{"formula": "MgZnTe₂ (magnesium zinc telluride)", "sg": "P4̄m2", "xc": "r2SCAN meta-GGA", "r2SCAN electronic dielectric constant": 6.26}
{"formula": "double perovskite La₂MgZrO₆", "xc": "r2SCAN meta-GGA", "r2SCAN electronic dielectric constant": 4.40}
{"formula": "InVO₄ (indium vanadium oxide)", "sg": "Cmcm", "xc": "r2SCAN meta-GGA", "r2SCAN electronic dielectric constant": 3.86}
{"formula": "CdGaSbS", "sg": "R3m", "xc": "r2SCAN meta-GGA", "r2SCAN electronic dielectric constant": 9.21}
{"formula": "Ag2AlBS4", "sg": "I-4", "xc": "r2SCAN meta-GGA", "r2SCAN electronic dielectric constant": 6.06}
{"formula": "Sr3SbBO3", "sg": "P63/mmc", "xc": "r2SCAN meta-GGA", "r2SCAN electronic dielectric constant": 4.73}
{"formula": "PbZrO₄ (lead zirconium oxide)", "sg": "I4₁/a", "xc": "r2SCAN meta-GGA", "r2SCAN electronic dielectric constant": 6.04}
{"formula": "gamma-Ag₂WO₄", "xc": "r2SCAN meta-GGA", "r2SCAN electronic dielectric constant": 4.34}
{"formula": "GaP (gallium phosphide)", "xc": "r2SCAN meta-GGA", "r2SCAN electronic dielectric constant": 9.37, "observed": "electronic permittivity 8.8 (cubic)"}
{"formula": "Hf₃O₃N₂", "sg": "Cmcm", "xc": "r2SCAN meta-GGA", "r2SCAN electronic dielectric constant": 5.01}
{"formula": "Hf2O(AsO4)2", "sg": "C2/m", "xc": "r2SCAN meta-GGA", "r2SCAN electronic dielectric constant": 3.34}
{"formula": "La₂Si₃O₉", "sg": "P6₃/m", "xc": "r2SCAN meta-GGA", "r2SCAN electronic dielectric constant": 2.98}